Computed values

## magnesium nickel oxide Mg$_{3}$NiO$_{4}$ (Cmmm)
HSE06 results
total magnetic moment per atom: 0.25 Bohr magnetons per atom

## vanadium titanium oxide V$_{2}$TiO$_{5}$ (Cmcm)
PBEsol results
total magnetic moment per atom: 0.50 Bohr magnetons per atom

## Sc-Ti-Co compound ScTiCo$_{2}$ (P4/mmm), (110) face, 4.2 Å thin film
r2SCAN results
remark: doubtful
total magnetic moment per atom: 0.10 Bohr magnetons per atom

## Co-Pd compound Co$_{5}$Pd (P4/mmm)
PBEsol results
total magnetic moment per atom: 1.43 Bohr magnetons per atom

## Fe3CoPt4 (P4/mmm), (110) surface, 3.8 Å film
WC results
total magnetic moment per atom: 1.71 Bohr magnetons per atom

## iron silicide Fe$_{3}$Si$_{4}$ (C2/m), (001) face, 8.9 Å thin film
PBEsol results
total magnetic moment per atom: 0.36 Bohr magnetons per atom

## SrCrMn2F8 (Cmmm), (100) surface, 7.0 Å film
r2SCAN results
remark: not the ground state
total magnetic moment per atom: 1.17 Bohr magnetons per atom

## Rh-Ni compound Rh$_{6}$Ni$_{5}$ (P-1)
PBEsol results
remark: doubtful
total magnetic moment per atom: 0.18 Bohr magnetons per atom

## quaternary Heusler CrFeCoGe (F-43m), (110) surface, 4.0 Å film
BEEF-vdW results
remark: doubtful
total magnetic moment per atom: 0.30 Bohr magnetons per atom

## CoPt3 (Pmmm), (110) surface, 4.4 Å film
HSE06 results
total magnetic moment per atom: 0.88 Bohr magnetons per atom

## Fe-Pt-Pd compound Fe$_{3}$PtPd$_{2}$ (Pmmm), (110) face, 6.5 Å thin film
BEEF-vdW results
total magnetic moment per atom: 1.69 Bohr magnetons per atom

## Cr-Co compound Cr$_{3}$Co, (001) slab, thickness ≈ 8 Å, indexed as {110} in the underlying cubic cell
r2SCAN results
remark: doubtful
total magnetic moment per atom: 0.86 Bohr magnetons per atom

## Li3PrSb2 (P-3m1)
r2SCAN results
total magnetic moment per atom: 0.35 Bohr magnetons per atom

## L12 Pd$_{3}$V
PBEsol results
total magnetic moment per atom: 0.31 Bohr magnetons per atom

## Mn-Pd-Ga compound MnPd$_{2}$Ga (I4/mmm), (100) face, 5.9 Å thin film
r2SCAN results
total magnetic moment per atom: 1.16 Bohr magnetons per atom

## manganese cobalt germanide MnCo$_{4}$Ge$_{6}$ (I-42m), (001) face, 12.8 Å thin film
LDA results
total magnetic moment per atom: 0.41 Bohr magnetons per atom

## manganese nickel vanadium oxide MnNiV$_{2}$O$_{7}$ (C2)
HSE06 results
remark: not the ground state; doubtful: it relaxed to a cell whose proportions differ from the given one's by over 8%
total magnetic moment per atom: 0.64 Bohr magnetons per atom

## sodium copper chromium telluride Na$_{2}$Cu$_{2}$CrTe$_{4}$ (C2/m)
HSE06 results
total magnetic moment per atom: 0.30 Bohr magnetons per atom

## Eu-Cu-Ga compound EuCu$_{2}$Ga$_{2}$ (P4/nmm)
PBEsol results
total magnetic moment per atom: 1.38 Bohr magnetons per atom

## Fe5Al4Si (P4/mmm), (101) surface, 5.5 Å film
LDA+SOC results
total magnetic moment per atom: 0.62 Bohr magnetons per atom

## VMoO5 (Cm), (010) surface, 3.7 Å film
r2SCAN results
total magnetic moment per atom: 0.14 Bohr magnetons per atom

## SnCo$_{2}$Fe$_{2}$Mn$_{2}$Si (P-4m2)
HSE06 results
total magnetic moment per atom: 2.21 Bohr magnetons per atom

## Fe3W (Pm-3m)
TM results
total magnetic moment per atom: 0.51 Bohr magnetons per atom

## potassium rhodium fluoride KRhF$_{6}$ (R-3m), (11-20) face, 11.3 Å thin film
PBEsol results
total magnetic moment per atom: 0.25 Bohr magnetons per atom

## CoNiCu2 (R-3m), (11-20) surface, 7.4 Å film
PBEsol results
total magnetic moment per atom: 0.51 Bohr magnetons per atom

## Fe-Ni compound FeNi$_{4}$ (I4/m)
r2SCAN results
total magnetic moment per atom: 1.16 Bohr magnetons per atom
lab value: FeNi4 (fcc, Fm-3m): saturation moment per atom 1 μB (0 K)

## La2CrGa6 (Fm-3m), (110) surface, 12.6 Å film
r2SCAN results
remark: not the ground state
total magnetic moment per atom: 0.37 Bohr magnetons per atom

## VGa3 (I4/mmm), (100) surface, 5.5 Å film
HSE06 results
remark: doubtful: the cell may not be fully relaxed
total magnetic moment per atom: 0.51 Bohr magnetons per atom

## Zr2CrN3 (Immm), (010) surface, 9.0 Å film
r2SCAN results
total magnetic moment per atom: 0.45 Bohr magnetons per atom

## MgMn2F6 (R-3), (0001) surface, 10.1 Å film
HSE12 results
total magnetic moment per atom: 1.11 Bohr magnetons per atom

## Sc-Hf-Cu compound Sc$_{3}$HfCu$_{2}$ (P4mm), (110) face, 4.5 Å thin film
r2SCAN results
total magnetic moment per atom: 0.16 Bohr magnetons per atom

## Rb2CrCl4 (I4/mmm), (100) surface, 5.0 Å film
HSE06 results
total magnetic moment per atom: 0.57 Bohr magnetons per atom